{"compound": "p(2×2) asymmetric-dimer reconstruction of clean Si(100)", "system": "surface Si atom (bonded to 3 Si, and to Cl of the adsorbate; 0.5 Å below the adsorbate-free surface's top heavy atom; one of 2 alike) beside intact adsorbed InCl3, coverage 0.85 per nm²", "method": "HSE06 ΔSCF on r²SCAN+rVV10 geometries", "remark": "its lab check passed, but had no case like this; partly dissociated, with a bond stretched by over 18%; at best metastable, as a reacted form is lower", "core-level Si 2p3/2 binding energy (from the vacuum level of the adsorbate-free surface, calibrated to one measured line) [eV]": 104.96, "core-level Si 2p3/2 binding-energy shift (relative to the substrate's own line) [eV]": 0.66}
{"compound": "clean α-Al2O3(0001)", "system": "Si atom (bonded to 3 H and N, and to O of the surface) of intact adsorbed trisilylamine, coverage 0.73 per nm²", "method": "r²SCAN ΔSCF on r²SCAN+rVV10 geometries", "remark": "its lab check passed, but had no case like this; at best metastable, as a reacted form is lower", "core-level Si 2p3/2 binding energy (from the vacuum level of the adsorbate-free surface, calibrated to one measured line) [eV]": 107.01}
{"compound": "α-cristobalite SiO2(101) surface with 2.4 OSi(CH3)3 and 2.4 OH groups per nm²", "system": "surface Si atom (bonded to O and 2 C, and to O of the adsorbate; 1.4 Å below the adsorbate-free surface's top heavy atom) beside reacted CF3COOH (turned into C3H4F3O2 (with CH3 from the slab, on Si)), coverage 0.61 per nm²", "method": "HSE06 ΔSCF on r²SCAN+rVV10 geometries", "remark": "its lab check passed, but had no case like this; one of several forms of this termination; other products may be lower", "core-level Si 2p3/2 binding energy (from the vacuum level of the adsorbate-free surface, calibrated to one measured line) [eV]": 106.50, "core-level Si 2p3/2 binding-energy shift (relative to the substrate's own line) [eV]": -1.37}
{"compound": "(111)-oriented CoSi2 with a bare surface ending in the atomic planes Si, Co, Si", "system": "surface Si atom (bonded to 3 Co and 2 Si, and to N of the adsorbate; level with the adsorbate-free surface's top heavy atom) beside reacted trisilylamine (split into H7NSi3 (on Co and Si), H (on Co) and H (on Co and Si)), coverage 0.91 per nm²", "method": "r²SCAN ΔSCF on r²SCAN+rVV10 geometries", "remark": "its lab check passed, but had no case like this; other products may be lower", "core-level Si 2p3/2 binding energy (from the Fermi level, calibrated to one measured line) [eV]": 99.84, "core-level Si 2p3/2 binding-energy shift (relative to the substrate's own line) [eV]": 0.45, "initial-state part of the Si 2p3/2 shift (relative to the substrate's own line) [eV]": 0.33, "final-state (screening) part of the Si 2p3/2 shift (relative to the substrate's own line) [eV]": 0.12}
{"compound": "clean C54-TiSi2(001)", "system": "Si atom (in H7NSi3; bonded to 2 H and N, and to Ti of the surface) of reacted trisilylamine (split into H8NSi3 (on Si and Ti) and H (on Si and Ti)), coverage 0.64 per nm²", "method": "r²SCAN ΔSCF on r²SCAN+rVV10 geometries", "remark": "its lab check passed, but had no case like this; the thin slab distorts; the surface is metastable, as it has a lower form; other products may be lower", "core-level Si 2p3/2 binding energy (from the Fermi level, calibrated to one measured line) [eV]": 99.92, "core-level Si 2p3/2 binding-energy shift (relative to the substrate's own line) [eV]": 0.95, "initial-state part of the Si 2p3/2 shift (relative to the substrate's own line) [eV]": 0.28, "final-state (screening) part of the Si 2p3/2 shift (relative to the substrate's own line) [eV]": 0.67}
{"compound": "gaseous trichloro(methyl)silane (SiMeCl3)", "system": "Si atom (bonded to C and 3 Cl), isolated molecule", "method": "PBEsol ΔSCF on r²SCAN+rVV10 geometries", "core-level Si 2p3/2 binding energy (from the vacuum level, calibrated to one measured line) [eV]": 109.01, "core-level Si 2p3/2 binding-energy shift (relative to Si bonded to 4 H in gaseous SiH4) [eV]": 1.91}
{"compound": "clean (010) face of orthorhombic NiSi (Pnma, shortest axis b)", "system": "surface Si atom (bonded to 4 Ni and Si, and to Cl of the adsorbate; level with the adsorbate-free surface's top heavy atom; one of 2 alike) beside intact adsorbed TiCl4, coverage 0.89 per nm²", "method": "r²SCAN ΔSCF on r²SCAN+rVV10 geometries", "remark": "its lab check passed, but had no case like this; the thin slab distorts; the surface is metastable, as it has a lower form; may be in another magnetic state; at best metastable, as a reacted form is lower", "core-level Si 2p3/2 binding energy (from the Fermi level, calibrated to one measured line) [eV]": 99.87, "core-level Si 2p3/2 binding-energy shift (relative to the substrate's own line) [eV]": 0.30, "initial-state part of the Si 2p3/2 shift (relative to the substrate's own line) [eV]": 0.28, "final-state (screening) part of the Si 2p3/2 shift (relative to the substrate's own line) [eV]": 0.02}
{"compound": "OH/H-terminated Si0.5Ge0.5(100) (OH on Si and H on Ge of each dimer, alternating sides along the row)", "system": "surface Si atom (bonded to Si and Ge, and to 2 O of the adsorbate; 1.3 Å below the adsorbate-free surface's top heavy atom) beside reacted H2O2 (split into O (on Si), OH (on Si) and H2O (with OH from the slab, with no bond to the surface)), coverage 0.82 per nm²", "method": "HSE06 ΔSCF on r²SCAN+rVV10 geometries", "remark": "one random arrangement of the alloy; other products may be lower", "core-level Si 2p3/2 binding energy (from the vacuum level of the adsorbate-free surface, calibrated to one measured line) [eV]": 105.41, "core-level Si 2p3/2 binding-energy shift (relative to the substrate's own line) [eV]": 1.68}